{"formula": "Ca₃SnSe₄", "sg": "Pm3̄m", "xc": "PET-OMAD-S (machine-learned potential)", "heat of formation [eV per atom]": -1.65}
{"formula": "KHg2AlS4", "sg": "I222", "case": "at 0.5 GPa", "xc": "r2SCAN", "lowest q = 0 optical phonon frequency ν_opt (minus sign if imaginary) [cm-1]": 38.67, "average electronic part of the relative permittivity": 5.035, "directionally averaged long-wavelength refractive index": 2.244}
{"formula": "ordered Pd₄Te₀.₅S₀.₅", "sg": "P4̄", "xc": "mBEEF", "heat of formation [eV per atom]": -0.24}
{"formula": "In5P3Sb2", "sg": "R3m", "xc": "PET-OMAD-S (machine-learned potential)", "remark": "without LO-TO splitting", "maximum zone-center phonon frequency (no LO-TO splitting) [cm-1]": 309}
{"formula": "Sc₂NbVO₇", "sg": "Cm", "xc": "SOGGA", "me* [mₑ]": 1.01}
{"formula": "ordered Cd₀.₂₅Zn₀.₇₅S₀.₂₅Te₀.₇₅", "sg": "R3m", "xc": "MS0", "hole effective mass (harmonic mean over directions) [mₑ]": 0.236}
{"formula": "4Hb-tantalum disulphide", "sg": "P6₃/mmc", "case": "ε_biax = -0.75% in the (112̄0) plane", "xc": "HSE03", "DOS near EF (about ±0.4 eV) [states/eV per atom]": 0.454}
{"formula": "rutile-type zirconium(IV) oxide", "xc": "PBEsol", "C44 [GPa]": 94.22, "frequency of the highest optical mode at Γ in the computed cell [cm-1]": 768.4, "Hill-averaged Poisson ratio": 0.305, "experiment": "ZrO2 (phase not stated): Poisson's ratio = 0.3 (commercial gauge block ceramic)"}
{"formula": "La₆As₂SbBi₃", "sg": "C2/m", "case": "6 GPa", "xc": "PBEsol", "remark": "without LO-TO splitting", "maximum zone-center phonon frequency (no LO-TO splitting) [cm-1]": 170}
{"formula": "Sc₃GeS₂", "sg": "P3̄m1", "xc": "r2SCAN", "phonon-limited basal-plane resistivity at room temperature [micro-ohm cm]": 34.57, "phonon resistivity ρph parallel to c at room temperature [micro-ohm cm]": 40.21, "electron-phonon coupling parameter": 0.349, "electron mean free path at room temperature [nm]": 5.736}
{"formula": "GeSbTe₃", "sg": "R3m", "case": "uniaxial [11̄00] strain of -1.6%", "xc": "r2SCAN+rVV10", "V/N [A^3/atom]": 30.1}
{"formula": "tetragonal lead(II) titanate", "sg": "P4mm", "case": "ε_biax = +3% in the (100) plane", "xc": "LDA", "strain-induced change in total energy [meV atom⁻¹]": 13.82, "mean in-plane normal stress in the tension-positive convention [GPa]": 5.596}
{"formula": "ordered Mg₀.₅Zn₀.₅", "sg": "Cmcm", "xc": "HSE06", "theoretical energy band gap [eV]": 0.00, "experiment": "Mg0.5Zn0.5 (phase not stated): band gap = 0 eV (metallic, no gap)"}
{"formula": "Ca3Zn3BiSb2H3", "sg": "R3", "xc": "PET-MAD-S 1.6+D3(BJ) (machine-learned potential)", "V/N [A^3/atom]": 19.4}
{"formula": "AgZnGaS₃", "sg": "Cm", "xc": "PBEsol", "Debye temperature from elastic constants [K]": 292.3}
{"formula": "Ni2GaAl", "sg": "P63/mmc", "xc": "rSCAN", "heat of formation [eV per atom]": -0.48}
{"formula": "α-cristobalite-like carbon dioxide", "xc": "PBEsol", "heat of formation [eV per atom]": -0.98}
{"formula": "RaSnCl₅F", "sg": "Cm", "xc": "rev-vdW-DF2", "theoretical energy band gap [eV]": 2.47}
{"formula": "MgSnTeO₆", "sg": "P312", "xc": "DD-r2SCANH", "theoretical energy band gap [eV]": 5.56}
{"formula": "ordered SnPbS₁.₅Se₀.₅", "sg": "Pmmm", "xc": "PBEsol", "heat of formation [eV per atom]": -0.49}
{"formula": "wurtzite InN", "sg": "P63mc", "case": "-0.8% uniaxial strain along [11-20]", "xc": "GFN1-xTB (tight binding)", "strain-induced change in total energy [meV atom⁻¹]": 0.287, "uniaxial stress σ (positive in tension) [GPa]": -0.659}
{"formula": "GaAlN2", "sg": "P-4m2", "case": "+1.6% biaxial strain in the (001) plane", "xc": "G0W0+BSE", "n at 589 nm including e–h interaction": 2.318}
{"formula": "SrH₂S₂", "sg": "P3̄m1", "xc": "rev-vdW-DF2", "V/N [A^3/atom]": 21.6}
{"formula": "BaLaPt4", "sg": "F-43m", "case": "on the lattice of CaLaPt4", "xc": "HSE06", "DOS near EF (about ±0.2 eV) [states/eV per atom]": 0.535}
{"formula": "antifluorite dipotassium telluride", "case": "uniaxial [001] strain of +1.5%", "xc": "PBEsol", "lowest q = 0 optical phonon frequency ν_opt (minus sign if imaginary) [cm-1]": 103.1}
{"formula": "Pt₃ZnGa₂", "sg": "P4/mmm", "xc": "r2SCAN", "heat of formation [eV per atom]": -0.55}
{"formula": "SnAuAgIn", "sg": "I4̄m2", "xc": "r2SCAN+rVV10", "DOS near EF (about ±0.2 eV) [states/eV per atom]": 0.353}
{"formula": "Hg₆Se₄TeS", "sg": "Cm", "xc": "AM05", "theoretical energy band gap [eV]": 0.00}
{"formula": "ZnCd2Al3Bi3S3", "sg": "Cm", "xc": "SevenNet-0 (machine-learned potential)", "bulk modulus K [GPa]": 37}
{"formula": "niobium monoselenide (NbSe)", "sg": "P6̄m2", "xc": "WC", "theoretical energy band gap [eV]": 0.00}
{"formula": "BaCdTiSe₄", "sg": "P4/nbm", "xc": "r2SCAN", "remark": "without LO-TO splitting", "maximum zone-center phonon frequency (no LO-TO splitting) [cm-1]": 343}
{"formula": "B₄As₃N", "sg": "P4̄3m", "xc": "PBEsol0", "V/N [A^3/atom]": 11.2}